Crystal & Symmetry & System & Theory & Computed band gap [eV] \\
\hline
SnGe$_{5}$N$_{8}$ & F$\bar{4}$3m & +1.6% biaxial strain parallel to (001), zero out-of-plane strain & HISS & 3.4 \\